DFT results

formula & symmetry & functional & result \\
\hline
BiVO$_3$F & P2$_1$/c & r2SCAN+U & shortest V–O distance 1.66 Å; shortest V–F distance 1.99 Å; shortest Bi–O distance 2.14 Å \\
La8PdGa2 & C2/m & r²SCAN & shortest La–Pd distance 3.04 Å; shortest La–Ga distance 3.16 Å \\
Sr$_5$Zn$_4$ & C2/m & r²SCAN & d$_{NN}$(Zn–Zn) 2.60 Å; shortest Sr–Zn distance 3.33 Å \\
Cu$_5$SnAs & P4/mmm & r²SCAN & shortest Cu–As distance 2.44 Å; d$_{NN}$(Cu–Cu) 2.68 Å; shortest Cu–Sn distance 2.68 Å \\
C12H12N2S2 & P21 & r2SCAN+rVV10 & shortest C–H distance 1.08 Å; shortest C–N distance 1.28 Å; d$_{NN}$(C–C) 1.37 Å; shortest C–S distance 1.71 Å \\
monoclinic Th2IrCl2 & C2/m, #12 & r2SCAN+rVV10 & shortest Th–Ir distance 2.80 Å; shortest Th–Cl distance 3.00 Å \\
CsClF$_4$ & I4/mcm & r²SCAN & shortest Cl–F distance 1.82 Å; shortest Cs–F distance 3.06 Å \\
C$_{16}$H$_{10}$FNOS & P$\bar{1}$ & r2SCAN+rVV10 & shortest C–H distance 1.08 Å; shortest C–N distance 1.16 Å; shortest C–O distance 1.24 Å; shortest C–F distance 1.35 Å; d$_{NN}$(C–C) 1.36 Å; shortest C–S distance 1.71 Å \\
Ag$_6$Zn$_3$Al$_2$ & R$\bar{3}$m & r²SCAN & shortest Ag–Al distance 2.77 Å; shortest Ag–Zn distance 2.77 Å \\
SrScRh$_6$B$_4$ & Pmmm & r²SCAN & shortest Rh–B distance 2.16 Å; d$_{NN}$(Sc–Sc) 2.91 Å; d$_{NN}$(Sr–Sr) 2.91 Å \\
CuMnS$_2$ & Cm & r²SCAN & shortest Cu–S distance 2.23 Å; shortest Mn–S distance 2.27 Å \\
C17H12N2O & P-1 & r2SCAN+rVV10 & shortest C–H distance 1.08 Å; shortest C–N distance 1.16 Å; shortest C–O distance 1.34 Å; d$_{NN}$(C–C) 1.37 Å \\
TiTaB3 & Cmcm & r²SCAN & d$_{NN}$(B–B) 1.74 Å; shortest Ta–B distance 2.37 Å; shortest Ti–B distance 2.38 Å \\
RaPdPoO$_6$ & P312 & r²SCAN & shortest Pd–O distance 2.00 Å; shortest Po–O distance 2.07 Å; shortest Ra–O distance 2.76 Å \\
La$_8$Co$_2$Pt$_3$ & C2/m & r²SCAN & shortest La–Co distance 2.60 Å; shortest La–Pt distance 2.92 Å \\
C6H5CuN4O2S & P21/c & r2SCAN+rVV10 & shortest N–H distance 1.01 Å; shortest C–H distance 1.08 Å; shortest C–N distance 1.17 Å; shortest O–N distance 1.23 Å; d$_{NN}$(C–C) 1.37 Å; shortest C–S distance 1.64 Å \\
Y2Tc2O7 & Fd-3m & r²SCAN & shortest Tc–O distance 2.01 Å; shortest Y–O distance 2.21 Å \\
Ba2PtNpO6 & C2/m & r²SCAN & shortest Np–O distance 1.97 Å; shortest Pt–O distance 2.01 Å; shortest Ba–O distance 2.65 Å \\
RbLaF4 & P4/mmm & r²SCAN & shortest La–F distance 2.44 Å; shortest Rb–F distance 2.82 Å \\
C$_5$H$_{12}$MgN$_2$O$_9$ & P$\bar{1}$ & r2SCAN+rVV10 & shortest H–O distance 0.97 Å; shortest N–H distance 1.03 Å; shortest H–C distance 1.08 Å; shortest C–O distance 1.25 Å; shortest N–C distance 1.35 Å; shortest Mg–O distance 2.01 Å \\
Sc$_{12}$NiIn$_3$ & P4/mmm & r²SCAN & shortest Sc–Ni distance 2.95 Å; d$_{NN}$(Sc–Sc) 2.95 Å; shortest Sc–In distance 3.19 Å \\
Ti$_{12}$In$_3$Sb & Pmmm & r²SCAN & d$_{NN}$(Ti–Ti) 2.60 Å; shortest Ti–In distance 2.92 Å; shortest Ti–Sb distance 2.92 Å \\
Ti$_2$Se$_3$ & R$\bar{3}$c & r²SCAN & shortest Ti–Se distance 2.57 Å \\
La$_8$RuAg$_2$N & P$\bar{1}$ & r²SCAN & shortest La–N distance 2.47 Å; shortest La–Ru distance 2.69 Å; d$_{NN}$(Ag–Ag) 3.00 Å; shortest La–Ag distance 3.09 Å \\